DFT results

Calculations on AlZnSiN₃ (P2₁) with DFT-PBEsol yield a static ε_r of 9.5. With SevenNet-l3i5 (machine-learned potential), we obtain for GaSr₃O (Pm-3m) a formation energy of -1.27 eV/atom. Calculations on PbCu₅ (R32) with SevenNet-0 (machine-learned potential) yield an elastic constant C44 of 22.41 GPa, a Poisson's ratio (Voigt–Reuss–Hill average) of 0.420, a polycrystalline longitudinal sound velocity of 3.572 km s⁻¹, a v_t (polycrystal) of 1.329 km s⁻¹ and a Θ_D (elastic) of 184.1 K. With DFT (LDA), we obtain for PbRaSeO₆ (P312) an electron band mass of 0.36 m0. Calculations on ZnPt₆Sb (Fm-3m) with PET-OMat-S (machine-learned potential) yield a bulk elastic modulus of 194 GPa. With GAM, we obtain for BiScAs₂O₈ (Pnc2) a direction-averaged hole mass m_h (harmonic mean) of 0.975 m0. Calculations on K4H2ClBr (P2/m) (at 6 GPa) with HSE06+BSE yield an E_B of the lowest-lying direct exciton of 1.026 eV, a lowest bright exciton energy of 4.402 eV and a n_BSE(589 nm) of 1.847. With DFT (r2SCAN), we obtain for Al₃Ag₂La (P6/mmm) a N(E) within ~0.2 eV of E_F of 0.276 states/eV per atom, a polycrystalline shear modulus in the Voigt-Reuss-Hill approximation of 56.25 GPa, a Young's modulus (Voigt–Reuss–Hill average) of 140.0 GPa, an elastic constant C11 of 157.7 GPa, an elastic constant C12 of 52.99 GPa and an elastic constant C13 of 54.93 GPa. With DFT-PBEsol, we obtain for HfSi₃C₄ (P-4m2) an electron band mass of 0.38 m0. With DFT (r2SCAN), we obtain for Zn₂Ca₂Ba (Cmmm) a N(E) within ~0.2 eV of E_F of 0.874 states/eV per atom. With G0W0+BSE, we obtain for rutile GeO2 (P42/mnm) (-1% uniaxial strain along [001]) a n_BSE(589 nm) of 1.923. Experiment gives unstrained GeO2 (tetragonal, rutile, P42/mnm) a refractive index of 2.05. With DFT (r2SCAN), we obtain for SnPb₃S₄ (R-3m) (P = 6 GPa) a min. optical phonon freq. at Γ (imag. as negative) of 46.38 cm^-1. Calculations on ordered Mg₂Sn₀.₅Ge₀.₅O₄ (P3m1) with rigid-ion Morse (force field) (remark: without LO-TO splitting) yield a highest phonon wavenumber at q = 0 (without LO–TO splitting) of 880 cm^-1. Calculations on LuCoSi (P4/nmm) with SevenNet-0 (machine-learned potential) yield an elastic constant C44 of 36.04 GPa, a Poisson's ratio (Voigt–Reuss–Hill average) of 0.305, a polycrystalline longitudinal sound velocity of 4.063 km s⁻¹, a v_t (polycrystal) of 2.154 km s⁻¹ and a Θ_D (elastic) of 280.6 K. Calculations on SnLaKF₆ (P3) with EV93 yield a direction-averaged hole mass m_h (harmonic mean) of 2.617 m0. With hybrid DFT (HSE06), we obtain for ThHfCl₈ (I-4m2) a calculated band gap of 4.63 eV.